orthorhombic LiGeNO in Pmmn, #59 was studied in r²SCAN, where its formation energy equals -1.12 eV per atom.
Within RPA@r²SCAN, η-Hf3N2 in R-3m is found to have a formation energy of -1.50 eV per atom.
Within GGA-PBEsol, monoclinic LiAuP$_{2}$ in C2/m, #12 is found to have a formation energy of -0.33 eV per atom.
Hf3TiC2N2 in P4/mmm was studied in LDA, where its formation energy equals -1.63 eV per atom.
Within GGA-PBEsol, cubic Na$_{3}$AgI$_{3}$Br in Pm$\bar{3}$m, #221 is found to have a formation energy of -1.18 eV per atom.
Within LDA, AgZrZn2 in P4/mmm (remark: doubtful: it includes the strain energy of another functional's geometry) is found to have a formation energy of -0.18 eV per atom.
Within GGA-PBEsol, orthorhombic BaAg$_{2}$GeS$_{4}$ in I222, #23 is found to have a formation energy of -0.81 eV per atom.
tetragonal HfCuNi in I4mm, #107 was studied in r²SCAN+rVV10, where its formation energy equals -0.33 eV per atom.
Within GGA-PBEsol, GaPS2TeSe in P1 is found to have a formation energy of -0.27 eV per atom.
tetragonal ordered Ta$_{1.5}$Nb$_{0.5}$Re in P4/mmm, #123 was studied in r²SCAN+rVV10, where its formation energy equals -0.36 eV per atom.
Within r²SCAN, orthorhombic CsMgZn$_{3}$Sb$_{3}$ in Pmm2, #25 is found to have a formation energy of -0.34 eV per atom.
As measured, SrMoO4 (I41/a) has a formation enthalpy of -370.3 kcal/mol (298 K). scheelite-type SrMoO4 in I41/a was studied in GGA-PBEsol, where its formation energy equals -2.64 eV per atom.
rhombohedral B$_{4}$P$_{2}$AsSb in R3m, #160 was studied in GGA-PBEsol, where its formation energy equals -0.02 eV per atom.
ZrNb2CN2 in I4/mmm was studied in r²SCAN, where its formation energy equals -1.15 eV per atom.
As measured, CaWO4 (I41/a) has a formation enthalpy of -392.5 kcal/mol, or -2.837 eV/atom (298 K). tetragonal calcium wolframate was studied in vdW-DF-cx, where its formation energy equals -2.96 eV per atom.
Within GGA-PBEsol, tetragonal AgAlSiS$_{4}$ in I$\bar{4}$, #82 is found to have a formation energy of -0.73 eV per atom.